1. amorphous InGaZnO4 (cooled at 3 K/ps), O atom (bonded to 1 In, 1 Ga and 2 Zn; to 1 Ga and 2 Zn without the defect; 3.00 Å from the defect) at an O vacancy (charge 0; the missing O was bonded to 2 Ga and 2 Zn; nearest metals Ga at 1.5 Å, Zn at 1.8 Å, Zn at 1.9 Å, Ga at 2.4 Å and Zn at 3.5 Å): HSE06 on r²SCAN geometries (remark: such values missed their lab check; a learned potential made the glass) ¹⁷O NMR quadrupolar coupling parameter C_Q 3.16 MHz
2. bare TiN(100) versus amorphous SiO2 with 4.1 OH per nm², initial uptake of MoOCl4 after the inhibitor acetylacetone (enol) (100 Pa; a full layer wherever it stays), precursor at 10 Pa: transition-state theory on r²SCAN+rVV10 (no better than guessing on published processes) (remark: this method missed its lab check on sticking probabilities; first steps on ideal surfaces, not a film's selectivity; one patch of a glass that a learned potential made; the limits are for a further step that takes 1 s or no time; the slab has a lower form; this approach missed its lab check on selectivity; uptake on TiN(100) may be too high) log₁₀ of uptake rate on TiN(100) over SiO2 (lower limit, 550 °C) -2.9, log10 of the TiN(100)/SiO2 uptake rate ratio, upper limit, at 550 °C 2.3
3. hydroxylated monoclinic HfO2(-111), with 2.3 terminal OH and 2.3 bridging OH per nm², band of the Hf-O stretch of OH bonded to Hf (mixed with the torsion of OH bonded to Hf; one mode per cell) at the reacting site before the step OH* + CF3COOH → O2CCF3* + H2O, 1.3 nm² cell: r²SCAN+rVV10 (remark: such values missed their lab check in r2SCAN+rVV10) harmonic frequency ω 536 cm⁻¹
4. neutral loss of SiCl3 on electron ionization of gaseous B(SiCl3)Cl2 (products: BCl2⁺ + SiCl3 + 2 e⁻): CCSD(T)//ωB97X-D3(BJ) (remark: not checked against measurements) thermodynamic threshold (T = 0 K) 11.11 eV
5. SiO2/Si3N4 stack, model's 73 N atoms bonded to three Si in the amorphous Si3N4 in a stack: PBEsol on HSE06 geometries (remark: atoms' shifts narrowly missed their lab check; one small model of the interface) mean N 1s chemical shift (initial state) from the average binding energy in the bulk-like region of the amorphous Si3N4 -0.02 eV, minimum N 1s binding-energy shift in the initial-state approximation, referenced to the mean line inside the amorphous Si3N4 layer -1.00 eV, N 1s ΔBE_max (initial state, vs. a-Si3N4 interior mean) 0.64 eV
6. zinc-blende GaP (F-43m), Mo on Ga's site, charge -1, no free-carrier scattering, 1e20 defects/cm³: r²SCAN + T-matrix and Boltzmann transport (remark: this method missed its lab check on dopants that give free carriers; the defect's scattering is probably a little low) average inverse relaxation time for phonon-defect scattering at 0.5 THz (force-constant change ΔK only) 0.0022 ns⁻¹, average inverse relaxation time for phonon-defect scattering at 1 THz (force-constant change ΔK only) 0.032 ns⁻¹, average inverse relaxation time for phonon-defect scattering at 1.5 THz (force-constant change ΔK only) 0.17 ns⁻¹, average inverse relaxation time for phonon-defect scattering at 2 THz (force-constant change ΔK only) 1.1 ns⁻¹, average inverse relaxation time for phonon-defect scattering at 3 THz (force-constant change ΔK only) 18 ns⁻¹
7. amorphous GaZnO_x (Ga/Zn = 1/2), O atom (neighbours Ga at 1.84 Å (which has 4 O), Zn at 1.87 Å (4 O), Zn at 1.99 Å (4 O); 2.63 Å from the defect) at an O vacancy (charge +2; the missing O was bonded to 1 Ga and 2 Zn; nearest metals Zn at 2.1 Å, Ga at 2.5 Å, Zn at 2.5 Å, Ga at 2.6 Å and Ga at 3.7 Å): HSE06 ΔSCF on r²SCAN geometries (remark: not checked against measurements; a learned potential made the glass; without the cell's charged background, about 0.2 eV higher per unit of positive charge) ΔBE(O 1s) relative to the O mean in the defect-free film 0.26 eV
8. gas-phase ion-pair formation e⁻ + CuCp(NMe3) → Cu(NMe3)⁺ + Cp⁻ + e⁻: ωB97M-V//ωB97X-D3(BJ) (remark: not checked against measurements) thermodynamic threshold (T = 0 K) 7.00 eV
9. interstitial C at the asymmetric 52.2° grain boundary (3 -4 0)/(2 -11 10) (Σ75) in CsCl-type NiAl, site ranked 14 of 108 from the most stable by a learned potential, 0.81 solute atoms per nm²: r²SCAN (remark: not checked against measurements; may depend on the cell's size) segregation energy relative to the most stable site in bulk NiAl (negative if bound) -1.62 eV
10. amorphous InGaO_x (In/Ga = 1/2), O atom (bonded to 3 In and 1 Ga at 2.03 to 2.26 Å), non-defective cell, melt-quench realization 2: HSE06 on r²SCAN geometries (remark: such values missed their lab check; a learned potential made the glass) ¹⁷O NMR quadrupolar coupling parameter C_Q 2.19 MHz
11. 5-atom Ag cluster on the clean buckled-dimer Ge(100)-p(2×2) surface, putative global minimum, unreacted with the surface: r²SCAN+rVV10 (remark: this method missed its lab check; may include a change of the surface itself) binding energy per atom relative to isolated adatoms (positive = bound) 0.39 eV
12. reaction Ir(hfac)(CO)* → Ir(hfac)* + CO* on Ir(111), hfac: hexafluoroacetylacetonate: r²SCAN+rVV10//rev-vdW-DF2 (remark: the same calculation in rev-vdW-DF2 missed its lab check) forward activation barrier from the adsorbed reactant 0.65 eV
13. wurtzite AlN with Zn on 8.33% of the cation sites and Si on 8.33% of the cation sites, (0001) film at -1% biaxial strain, one quasi-random Al40Zn4Si4N48 cell: r²SCAN+rVV10 (remark: this method missed its lab check) piezoelectric coupling coefficient kt^2 4.2 %
14. gaseous HfH2, name: hafnium dihydride: ωB97M-V//ωB97X-D3(BJ) (remark: spin-contaminated) 2S+1 (ground state) 1
15. gaseous TeCl(OEt)⁻, doublet, anion of: chloro(ethoxo)tellurium: ωB97X-D3(BJ) charge on the Te atom from Hirshfeld population analysis (HPA) -0.03 e, charge on the Cl atom from Hirshfeld population analysis (HPA) -0.57 e, sum of Hirshfeld atomic charges over the ethoxo ligand -0.40 e, Hirshfeld spin density on Te 0.82, Hirshfeld spin density on Cl 0.05, Hirshfeld ρ_spin(OEt) 0.13
16. antipolar Pbca ZrO2 (100) slab in vacuum (6 cation layers), top and bottom surfaces each with 2 HF added per 27 Å², Miller indices of the 10.1 × 5.3 × 5.1 Å cell: r²SCAN+rVV10 (remark: not checked against measurements; sensitive to the arrangement of H; the k-mesh can miss a band edge) average bulk-based EA of the two surfaces 3.68 eV
17. 3C-SiC (F-43m), N on C's site next to a vacancy of Si, 3C polytype, charge 0, spin 3/2, about C3v symmetry, nucleus: Si with 4 C at 1.84 to 1.90 Å, 1.84 Å from the atom with the most spin, mean of 3 alike: DD-PBE0 on HSE06 geometries (remark: a state with opposed spins is lower; not HSE06's ground state) integrated spin magnetization in the atom's Voronoi volume 0.012 electrons
18. Cl on O's site in amorphous Ga2O3, at an O site originally bonded to Ga at 1.81 Å, Ga at 1.89 Å, Ga at 1.90 Å, Fermi level at the conduction band minimum, against ½Cl2 and ½O2: HSE06 (relaxed in HSE06) (remark: a learned potential made the glass; not checked against measurements; one site in one model) formation energy at charge +1 3.48 eV
19. gaseous AlMe2(nBu)⁻, doublet, anion of: butyldimethylaluminium: ωB97X-D3(BJ) (remark: the ion is at best metastable) charge on the Al atom from Hirshfeld population analysis (HPA) 0.08 e, Hirshfeld fragment charge per coordinated methyl group -0.35 e, Hirshfeld charge on the butyl ligand -0.38 e, Hirshfeld spin density on Al 0.74, Hirshfeld spin density on each methyl ligand 0.08, Hirshfeld spin population on the butyl ligand 0.10
20. Ru (ruthenium) (No. 194), freestanding 1.35 nm (11-20) film, 10 ML, T = 300 K, I ∥ [0001]: PBEsol on rescaled r²SCAN geometries (remark: not checked against measurements; functionals differ widely on its moments) ballistic conductance per width G/W at -0.2 eV relative to the Fermi level 19.8 G₀/nm, ballistic conductance per width G/W at -0.1 eV relative to the Fermi level 20.0 G₀/nm, ballistic conductance per width G/W at +0.1 eV relative to the Fermi level 19.2 G₀/nm, ballistic conductance per width G/W at +0.2 eV relative to the Fermi level 21.6 G₀/nm
21. gaseous RhCp(thf), name: (cyclopentadienyl)(tetrahydrofuran)rhodium: B2GP-PLYP-D3(BJ)//ωB97X-D3(BJ) (remark: the singlet is spin-contaminated, so the true gap is probably about twice this) singlet–triplet splitting ΔEST (singlet minus triplet, no ZPE) 0.26 eV
22. the reaction Mo(PF3)4* → Mo(PF3)3* + PF3* on Si-terminated hexagonal MoSi2(10-11): harmonic transition-state theory on r²SCAN+rVV10//rev-vdW-DF2 (remark: the same calculation in rev-vdW-DF2 missed its lab check on barriers) decadic logarithm of the forward rate coefficient in s⁻¹ at 200 °C 5.7, decadic logarithm of the forward rate coefficient in s⁻¹ at 300 °C 6.9, decadic logarithm of the forward rate coefficient in s⁻¹ at 400 °C 7.8, log10 of the reverse rate coefficient in s⁻¹ per surface site at 300 °C, for unit coverages of the reacting species -6.5
23. neutral loss of CO on electron ionization of gaseous Pt(CO)3(PH3) (products: Pt(CO)2(PH3)⁺ + CO + 2 e⁻): ωB97M-V//ωB97X-D3(BJ) (remark: not checked against measurements) thermodynamic threshold (T = 0 K) 8.30 eV
24. chlorine-passivated silicon (001) 2×1 surface with one buried P atom just under the reaction site, reaction GeH4(g) + Cl* → H* + GeH3Cl(g) (exchange with a surface group; the two bonds swap partners) at a surface Si atom, surface supercell of 2.36 nm²: HSE06-D3(BJ)//r²SCAN+rVV10 (remark: not checked against measurements; includes a rearrangement after desorption; its electronic state is in doubt) desorption energy of the gaseous product -0.02 eV